Crystal & Space group & Theory & Volume [Å3/atom] \\
\hline
HfNbC$_2$ & R$\bar{3}$m, no. 166 & r2SCAN+rVV10 & 11.8 \\